Q: What does r2SCAN+rVV10 give for a shorted FeCAP made of (001)-oriented Pca21 Hf0.5Zr0.5O2 and (111)-oriented, titanium-terminated TiN electrodes (8 cation planes thick, ordered alloy, rock-salt TiN strained to fit the film, abrupt single-domain model, polarization counted from cubic fluorite, with 1 O added for each outermost cation at its top interface, polarized away from the top interface) (remark: not checked against measurements; the film became distorted at an interface)?
A: The normal component of the electric field within the film (negative if directed against the polarisation) is -6.5 MV/cm.